According to PET-OMat-S (machine-learned potential), ZnSiCl6 (R-3) has an energy of formation of -1.1 eV per atom.